Computed values

* VMnRb2Br6 in P2_1/c, No. 14: r2SCAN+U+rVV10 holes' least distance to the next band, among the states near their edge 0.00 eV, hole mass in the lightest direction 4.67 mₑ, hole mass in the heaviest direction 4.99 mₑ, holes' distance to the next band at their edge 0.00 eV
* LuCuSe2 in Pnma: r2SCAN+D4 holes' least distance to the next band, among the states near their edge 0.00 eV, hole mass in the lightest direction 0.50 mₑ, hole mass in the heaviest direction 0.99 mₑ, holes' distance to the next band at their edge 0.08 eV, limited density-of-states mass of the electrons 1.33 mₑ
* InNi2SbO6 in R3, No. 146: r2SCAN+U holes' least distance to the next band, among the states near their edge 0.00 eV, hole mass in the lightest direction 7.27 mₑ, hole mass in the heaviest direction 9.28 mₑ, holes' distance to the next band at their edge 0.40 eV
* LuHS in P63/mmc: r2SCAN+D4 holes' least distance to the next band, among the states near their edge 1.19 eV, hole mass in the lightest direction 0.17 mₑ, hole mass in the heaviest direction 1.81 mₑ, holes' distance to the next band at their edge 1.40 eV
* Si2IBr in P3m1, No. 156: r2SCAN+D4 holes' least distance to the next band, among the states near their edge 0.00 eV, hole mass in the lightest direction 0.81 mₑ, hole mass in the heaviest direction 2.75 mₑ, holes' distance to the next band at their edge 0.00 eV, mean hole mass within the layers 0.81 mₑ, distance from the electrons' edge to the other spin's 0.00 eV
* CuAgLu2Se4 in Pmn2_1, No. 31: r2SCAN+D4 holes' least distance to the next band, among the states near their edge 0.00 eV, hole mass in the lightest direction 0.47 mₑ, hole mass in the heaviest direction 1.72 mₑ, holes' distance to the next band at their edge 0.07 eV, limited density-of-states mass of the electrons 1.52 mₑ
* NbSeBr in R3m, No. 160: r2SCAN+D4 holes' least distance to the next band, among the states near their edge 1.88 eV, hole mass in the lightest direction 1.14 mₑ, hole mass in the heaviest direction 1.18 mₑ, holes' distance to the next band at their edge 1.97 eV, distance from the electrons' edge to the other spin's 0.00 eV, distance from the holes' edge to the other spin's 0.00 eV
* CuSiSe2Br in Pmn2_1, No. 31: r2SCAN+D4 holes' least distance to the next band, among the states near their edge 0.81 eV, hole mass in the lightest direction 0.23 mₑ, holes' distance to the next band at their edge 0.91 eV, ratio of the heaviest to the lightest hole mass within the layers 4.4, hole mass in the lightest direction within the layers 0.23 mₑ